SnF4 (001) surface, ligand transfer F* + TiCl4 → Cl* + TiFCl3, which hands Cl to a top Sn atom (originally bonded to 6 F; already with 1 Cl in place of as many F), 1.65 nm² supercell by rev-vdW-DF2//r2SCAN+rVV10 (remark: r2SCAN+rVV10 missed its lab check on barriers; a lower path may exist; the product has a lower form; the saddle may be that of another motion) -> overall barrier (largest rise from any state to a later one, desorption included) 1.17 eV